Simulation summary

Crystal	Space group	System	Theory	Result
LaCoC	P21/c	(001) surface, 11.1 Å film	OFR2	density of states within about 0.2 eV of the Fermi energy 0.700 states/eV per atom
TaCu5 (110)	P4/mmm	7.7 Å thick layer	HSE06	density of states within about 0.2 eV of the Fermi energy 0.454 states/eV per atom
Zr6C3O2	C2/m	(110) surface, 4.7 Å film	BEEF-vdW	density of states within about 0.2 eV of the Fermi energy 0.722 states/eV per atom
CaLa2Pt2	P4/mbm	-	PBEsol	density of states within about 0.2 eV of the Fermi energy 0.789 states/eV per atom; Voigt–Reuss–Hill shear modulus 19.60 GPa; Young's modulus E in the Hill approximation 53.99 GPa; elastic constant C11 86.84 GPa; elastic constant C12 66.08 GPa; elastic constant C13 62.06 GPa